Crystal & Space group & System & Functional & Result \\
\hline
Ga2SiS & I-42d & - & evGW0 & calculated E_gap 2.4 eV \\
Hg₂BeTe₃ & Cc & temperature: 300 & Boltzmann equation in r²SCAN+rVV10 & mean κ_lat at T = 300 K obtained by solving the phonon Boltzmann equation with r2SCAN force constants 0.67 W/(m K); lattice thermal conductivity along the least conductive direction at 300 K (BTE, r2SCAN) 0.61 W/(m K); max-to-min anisotropy ratio of the phonon thermal conductivity at 300 K from r²SCAN BTE calculations 1.24; average frequency-normalised phonon broadening at 300 K from r2SCAN including dispersion interactions 5.0 % \\